{"formula": "SnGeSiO6", "sg": "Cc, no. 9", "xc": "DFT-r2SCAN", "remark": "doubtful", "hole conductivity effective mass (directional harmonic mean) [m₀]": 3.587}
{"formula": "Nb2Si3C3Sn2", "sg": "P3m1, no. 156", "xc": "DFT-PBEsol", "calculated energy gap [eV]": 0.0}